## monoclinic HfW2NbSi4 in Pm
PBEsol results
lowest optical phonon frequency at Γ (imaginary shown as negative): 107.1 1/cm

## Ta2VMo in Fm-3m
BEEF-vdW results
lowest optical phonon frequency at Γ (imaginary shown as negative): 146.7 1/cm